Calculated properties

compound; symmetry; system; method; density of states within about 0.4 eV of the Fermi energy [states/eV per atom]
BaFeRhP2; I-4m2; neutral Rh-on-Fe antisite, 25-atom cell; GGA-PBEsol; 0.506